Simulation summary

NaHF2 (I-4m2), no spin
functional: GGA-PBE
density: 1.53 g/cm³
cohesive energy: 3.61 eV/atom
measured: NaHF2 (R-3m): density 2.14 g/cm³

hexagonal Ba1 Pb3 Pd2 (P6/mmm)
functional: r²SCAN
density: 9.96 g/cm³
energy above competing phases: 123 meV/atom
cohesive energy: 3.52 eV/atom
states at Fermi level: 0.53 per eV per atom

Mo3S4 (Fmm2), no spin
functional: r²SCAN
density: 5.31 g/cm³
cohesive energy: 4.81 eV/atom
states at Fermi level: 0.29 per eV per atom
measured: Mo3S4 (R-3): density 5.2 g/cm³ (X-ray density from lattice parameters)

melilite-type Ba2ZnGe2OS6
functional: r²SCAN
density: 3.82 g/cm³
energy above competing phases: -19 meV/atom
cohesive energy: 4.29 eV/atom
measured: density 3.85 g/cm³ (tetragonal, calculated from X-ray cell)

tetragonal O6 Ra2 Sr1 U1 (I4/m)
functional: r²SCAN
density: 8.07 g/cm³
energy above competing phases: -48 meV/atom
cohesive energy: 6.01 eV/atom

trigonal Cs2 F6 Sn1 (P-3m1)
functional: r²SCAN+rVV10
density: 4.96 g/cm³
energy above competing phases: -73 meV/atom
cohesive energy: 4.22 eV/atom

monoclinic Li3 Mn1 Ni3 O8 (C2/m)
functional: r²SCAN+U
density: 4.67 g/cm³
energy above competing phases: 45 meV/atom

cubic B6 Zr1 (Pm-3m), no spin
functional: r²SCAN
density: 3.92 g/cm³
cohesive energy: 6.18 eV/atom
states at Fermi level: 0.23 per eV per atom